| Compound | Case | Functional | Remark | Result |
|---|---|---|---|---|
| a-SiO2 with a surface OH coverage of 4.1 per nm² | reaction C3H9OSi* + H* → C3H10OSi at a full inhibitor layer of (dimethylamino)trimethylsilane (bound by SiMe3(NMe2) + H* → SiC3H9* + C2H7N; 2.8 per nm²), 1.45 nm² cell | transition-state theory on optB88-vdW//r2SCAN+rVV10 | r2SCAN+rVV10 missed its lab check on layers' densities and losses; a lower path may exist; an unconfirmed saddle; one patch of a glass that a learned potential made; the loss may only thin the layer; the slab has a lower form; with estimated vibrations | log10 of the site-normalised net rate (s⁻¹) at 150 °C, parallel reactions not considered -6.0; log10 of the site-normalised net rate (s⁻¹) at 250 °C, parallel reactions not considered -1.5; log10 of the site-normalised net rate (s⁻¹) at 350 °C, parallel reactions not considered 1.2; log10 of the site-normalised net rate (s⁻¹) at 450 °C, parallel reactions not considered 3.0 |
| polar orthorhombic (Pca21) ZrO2 with Nb on 3.12% of the cation sites and N on 1.56% of the anion sites | stress-free, one quasi-random Zr31NbO63N cell, uniform polarization reversal through the tetragonal structure | LDA | the same calculation in r2SCAN+rVV10 missed its lab check; real films switch at far lower fields | intrinsic coercive field from the maximum slope of the switching path, forward 10.7 MV/cm; backward intrinsic coercive field (maximum-slope estimate from the switching path) 10.9 MV/cm |